Computed values

Crystal	Symmetry	Case	Method	Remark	Binding energy of the complex (positive if association is favoured) [eV]
elemental ruthenium	P63/mmc, hexagonal	interstitial-interstitial H–O complex, 96-site supercell, 4.86 Å apart, sharing no host neighbours, H beside 6 Ru, O beside 4 Ru	RPBE on rescaled r2SCAN geometries	not checked against measurements	-0.009